First-principles data

- tetragonal TiSi₂C₃ in I4̄m2, no. 119: r²SCAN formation energy -0.24 eV/atom
- SrAg2P4 in I4/mmm: GGA-PBEsol bulk modulus 73 GPa
- rhombohedral ordered K₀.₂Na₀.₈I in R3̄m, no. 166: HSE density 3.509 g/cm³, mean distance to the nearest neighbour 3.286 Å, lattice constant a 4.668 Å, lattice constant c 57.60 Å, mean distance from the I site to its 6 nearest neighbours 3.311 Å
- monoclinic Zn₅NiO₆ (zinc nickel oxide) in C2/m, no. 12, +4.5% shear, axes [100] and [010]: OFR2 magnetic moment 0.17 μB/atom
- hexagonal intermetallic PdCu₂Sn₂ in P6̄m2, no. 187: GGA-PBEsol density of states within about 0.2 eV of the Fermi level 0.281 states/eV per atom, shear modulus (Hill average) 31.46 GPa, Young's modulus (Hill average) 86.26 GPa, elastic constant C11 158.1 GPa, elastic constant C12 114.1 GPa, elastic constant C13 57.77 GPa
- V4CuZn in P4/mmm: r²SCAN density of states within about 0.2 eV of the Fermi level 0.715 states/eV per atom
- Cu2GaBTe2Se2 in C2: PBEsol+D3(BJ) formation energy -0.09 eV/atom
- tetragonal LaAgTe (lanthanum silver telluride) in P4/nmm, no. 129, +0.75% axial strain in the [100] direction: PET-MAD-S 1.6 (machine-learned potential) (remark: without LO-TO splitting) highest zone-center phonon 133 cm-1
- cubic intermetallic YAu₅ in F4̄3m, no. 216: r2SCAN+SOC volume 19.3 Å³/atom
- cubic intermetallic TiCrNiAl in F4̄3m, no. 216, +2.4% axial strain in the [001] direction: DFT-LDA density of states within about 0.2 eV of the Fermi level 1.741 states/eV per atom, mean Fermi velocity 1.556 10⁵ m/s, spin polarisation near the Fermi level -52.16 %, largest spin moment on one atom 2.527 μB
- Hf3Te2 in I4/mmm: optPBE-vdW volume 25.7 Å³/atom
- tetragonal BeCu₂SnTe₄ (beryllium copper tin telluride) in I4̄, no. 82, -2.4% axial strain in the [100] direction: r²SCAN theoretical band gap 0.16 eV
- hexagonal TaNb₅N₆ (tantalum niobium nitride) in P6̄2m, no. 189: rev-vdW-DF2 density of states within about 0.4 eV of the Fermi level 0.210 states/eV per atom
- trigonal MgTlAsCl₆ in P312, no. 149: rMS-RPBEl electron effective mass 1.73 m_e
- Li2InAlSe2S2 in C2: EV93 electron effective mass 0.43 m_e
- tetragonal intermetallic Ti₂Mo₂Rh in I4/mmm, no. 139: PET-OMat-S (machine-learned potential) bulk modulus 193 GPa
- CuAg2C3N3Se3 in Cm: r2SCAN+D4 (remark: doubtful: it includes the strain energy of another functional's geometry) formation energy 0.30 eV/atom
- AuSnAs in R3m: DFT-LDA theoretical band gap 0.47 eV
- RbSrTlCl6 in P312: r2SCAN+D4 volume 34.2 Å³/atom
- rhombohedral caesium lead bromide (CsPbBr₃) in R3̄c, no. 167, biaxially strained by +3% in the (0001) plane: r²SCAN (remark: without LO-TO splitting) highest zone-center phonon 151 cm-1
- hexagonal MoAlB₄ (molybdenum aluminum boride) in P6/mmm, no. 191: MACE-MPA-0 (machine-learned potential) lowest optical phonon at the zone centre (negative if imaginary) 154.6 cm⁻¹
- fluorite-type copper dialuminide: r²SCAN theoretical band gap 0.00 eV [expt.: CuAl2 (CuAl2 type, I4/mcm): band gap 0 eV (a metal, no gap)]
- cubic trichromium silicide (Cr₃Si) in Fm3̄m, no. 225, same cell size and shape as Co₃Si: r2SCAN+rVV10 (remark: doubtful) magnetic moment 0.51 μB/atom
- SrCu2SiS3Se in P1, +1.6% biaxial strain in the (001) plane: r²SCAN lowest optical phonon at the zone centre (negative if imaginary) 49.95 cm⁻¹, mean electronic relative permittivity 5.944, long-wavelength refractive index (mean over directions) 2.438